Simulation summary

WC predicts that monoclinic LaN2 (space group C2/c, monoclinic) has a density of states within about 0.2 eV of the Fermi level of 0.494 states/eV per atom, a Drude plasma energy (mean over directions) of 4.971 eV and a resistivity times mean free path, ρλ (mean over directions) of 11.02 10⁻¹⁶ Ω m². LAK gives tetragonal PdAl2Se4 (space group P-42m, tetragonal) a density of states within about 0.2 eV of the Fermi level of 0.676 states/eV per atom. DFT (LDA) predicts that InVSe2 (space group P-6m2) (+2.25% shear strain between [0001] and [1-100]) has a density of states within about 0.2 eV of the Fermi level of 0.560 states/eV per atom and a mean Fermi velocity of 3.480 10⁵ m/s. DFT-PBEsol gives orthorhombic Ta3Mn (space group Cmmm, orthorhombic) a density of states within about 0.2 eV of the Fermi level of 0.873 states/eV per atom and a mean Fermi velocity of 4.352 10⁵ m/s. PBEsol+SOC gives orthorhombic ReFeB2 (space group Amm2, orthorhombic) (on the lattice of MnFeB2) a density of states within about 0.2 eV of the Fermi level of 0.710 states/eV per atom, a largest spin moment on one atom of 1.193 μB and a largest orbital moment on one atom, in size of 0.043 μB. rev-vdW-DF2 predicts that rhombohedral Sc2TeSe (space group R3m, rhombohedral) has a density of states within about 0.2 eV of the Fermi level of 0.292 states/eV per atom and a mean Fermi velocity of 2.447 10⁵ m/s. DFT-HSE06 gives BaSr3Zn2 (space group P4mm) (+1% uniaxial strain along [001]) a density of states within about 0.2 eV of the Fermi level of 0.833 states/eV per atom, an energy relative to the unstrained cell of 0.301 meV/atom and a uniaxial stress, positive in tension of 0.278 GPa. rev-vdW-DF2 predicts that trigonal Zr3Se4Te2 (space group P-3m1, trigonal) has a density of states within about 0.2 eV of the Fermi level of 0.226 states/eV per atom. WC+SOC predicts that TiPd2 (space group I4/mmm) (+3% uniaxial strain along [100]) has a density of states within about 0.2 eV of the Fermi level of 0.598 states/eV per atom and a mean Fermi velocity of 3.494 10⁵ m/s. BEEF-vdW gives Sc3PdGa3Ge2 (space group P-62m) a density of states within about 0.2 eV of the Fermi level of 0.502 states/eV per atom. SCAN+rVV10 predicts that TaNbVN3 (space group Cm) has a density of states within about 0.2 eV of the Fermi level of 0.089 states/eV per atom. vdW-DF3-opt1 gives rhombohedral Nb4Cr (space group R-3m, rhombohedral) a density of states within about 0.2 eV of the Fermi level of 1.157 states/eV per atom. MVS predicts that ZrTiNb2N4 (space group Pmmm) (on the lattice of ZrTiV2N4) has a density of states within about 0.2 eV of the Fermi level of 0.401 states/eV per atom. SCAN+rVV10 gives cubic ScCu4Zn (space group F-43m, cubic) a density of states within about 0.2 eV of the Fermi level of 0.466 states/eV per atom. DFT-r2SCAN predicts that trigonal MgBeAsH (space group P3m1, trigonal) (on the lattice of MgBePH) has a density of states within about 0.2 eV of the Fermi level of 0.038 states/eV per atom. DFT-PBEsol gives monoclinic Sr2Cd4AlInSi2 (space group C2, monoclinic) (at 1 GPa) a density of states within about 0.2 eV of the Fermi level of 0.226 states/eV per atom.